Simulation summary

AlGaZr (P4/nmm); r²SCAN; electronic density of states near the Fermi level (within about 0.2 eV) 0.388 states/eV per atom; unscreened plasma energy averaged over polarisation directions 3.595 eV; bare in-plane plasma frequency ωp,ab 3.423 eV; bare c-axis plasma frequency ωp,c 3.918 eV; ⟨ρλ⟩ (orientational average) 18.52 10⁻¹⁶ Ω m²; (ρλ)_ab 20.07 10⁻¹⁶ Ω m²
CuAgCa₂As₂ (P-6m2), using the Sr₂AgCuAs₂ cell parameters; AM05; electronic density of states near the Fermi level (within about 0.2 eV) 0.146 states/eV per atom
Al₂MoTa₃C₂ (P3m1); optB88-vdW; electronic density of states near the Fermi level (within about 0.2 eV) 0.351 states/eV per atom
RhTi₃Hf₂ (R-3m); GGA-PBEsol; electronic density of states near the Fermi level (within about 0.2 eV) 1.239 states/eV per atom; Voigt–Reuss–Hill shear modulus 52.94 GPa; Young's modulus E in the Hill approximation 141.2 GPa; c11 208.4 GPa; c12 97.21 GPa; c13 106.2 GPa
VWP2 (Imm2); LDA (VWN); electronic density of states near the Fermi level (within about 0.2 eV) 0.520 states/eV per atom; mean magnitude of the group velocity on the Fermi surface 3.845 10⁵ m/s
InAg₂Ti (P2/m), using the ZrAg₂In cell parameters; GGA-PBEsol; electronic density of states near the Fermi level (within about 0.2 eV) 0.709 states/eV per atom; mean magnitude of the group velocity on the Fermi surface 3.466 10⁵ m/s; unscreened plasma energy averaged over polarisation directions 3.958 eV; ⟨ρλ⟩ (orientational average) 13.77 10⁻¹⁶ Ω m²
Ru₂Si (I4/mmm), using the Pt₂Si cell parameters; r2SCAN+rVV10; electronic density of states near the Fermi level (within about 0.2 eV) 1.173 states/eV per atom; mean magnitude of the group velocity on the Fermi surface 4.726 10⁵ m/s
Cu₂PS₄ (I-42m), (001) in-plane biaxial strain of +2.4%; HSE; electronic density of states near the Fermi level (within about 0.2 eV) 0.541 states/eV per atom; E_strained − E_unstrained 3.409 meV atom⁻¹; average in-plane stress (σxx + σyy)/2 (tensile > 0) 1.172 GPa